When a Sc_Al center in alpha-Al₂O₃ (R-3c) (q = -1, spin S = 1/2) is calculated with PBEsol (partly with r2SCAN force constants) + T-matrix (remark: not checked against measurements; the defect's scattering is probably a little low; a charged defect's resonance can depend on the cell's size; leaves out scattering by the defect's spin or reorientation; sensitive to a small gap between the defect's levels), the lowest resonance frequency of phonon scattering from scattering phase shifts, sharp and broad resonances alike is 5.7 THz.

When anatase TiO2 (I41/amd) with Ta on 1.56% of the Ti sites (4.6×10²⁰ cm⁻³) (periodic array of neutral dopants, at the undoped r2SCAN lattice, no spin-orbit coupling) is calculated with r2SCAN (remark: the same calculation in HSE06 missed its lab check), the calculated doped-minus-undoped band gap difference using the host-like band edges is 0.035 eV.

When a suspended 12-cation-layer-thick TiO₂ membrane cut parallel to the (110) plane of anatase (I41/amd) (1 HF(ads) per side per cell, cell area 25 Å²) is calculated with HSE06 on r2SCAN+rVV10 geometries (remark: not checked against measurements; these methods wrongly put other TiO2 phases below rutile), the relative energy (bulk P42/mnm rutile plus free HF at 0 K taken as zero) is -78.7 meV per cation and the bulk energy of the corresponding polymorph with respect to rutile (P42/mnm) is -91.7 meV per cation.

We ran optB88-vdW on rev-vdW-DF2 geometries on an ordered monolayer of the thiol C11H24OS (R-SH → RS* + ½ H2, R = 11-hydroxyundecyl) on bare Al(111) (3.63 molecules per nm², 1 per cell) (remark: not checked against measurements; a thicker slab binds a little more weakly) and found that its energy of reaction per attached molecule starting from the unfunctionalised substrate and the gas (negative if downhill) is -2.58 eV.